When a Σ = 13 (134) boundary in molybdenum is calculated with r2SCAN, the grain boundary energy (GBE) is 1.95 J/m^2, the excess volume per unit grain boundary area is 0.276 Å and the specific GB resistivity γ is 0.755 fΩ m².